Within r2SCAN+rVV10, HCl adsorbed on bare 4H-SiC(11-20) (coverage 0.93 per nm², intact) (remark: at best metastable, as a reacted form is lower in r2SCAN+rVV10) is found to have a total Bader charge summed over the adsorbate atoms, net of nuclear charge of 0.02 e and an E_vac(after adsorption) − E_vac(before adsorption) of -0.66 eV.
Within PBEsol on HSE06 geometries, a H interstitial defect adjacent to an O atom occupying a N lattice site in wurtzite AlN (P6_3mc) (charge +1, spin 1/2, about Cs symmetry, nucleus: Al with 4 N at 1.88 to 1.90 Å, 4.01 Å from the atom with the most spin) (remark: this charge is never the stable one) is found to have a ²⁷Al CQ of 1.90 MHz and a Voronoi atomic spin population ρ of 0.010 electrons.
Within PBE0-D3(BJ)//ωB97X-D3(BJ), the SiH2 + Br channel of gas-phase SiH2Br dissociation (remark: not checked against measurements) is found to have a BDE at 0 K of 3.23 eV.
An ordered monolayer of the sulfonic acid C18H38O3S (R-SO3H → RSO3* + ½ H2, R = octadecyl) on bare Co(0001) surface (4.76 molecules/nm², 1 per cell) was studied in BEEF-vdW on rev-vdW-DF2 geometries (remark: not checked against measurements; uncertain by about 0.2 μB), where its m_spin(coated FM slab) − m_spin(uncoated FM slab) equals 0.1 μB per molecule.